First-principles data

Formula; Space group; System; Functional; Surface energy [J/m2]
Cu3Mo2O9; Pnma; (101) surface, ending in 2 O (out of 3 O) over Cu, 2 O (out of 3 O), Mo (out of MoO), O (out of MoO), O (out of 3 O), Mo, O (out of 3 O) and O; r2SCAN; 0.4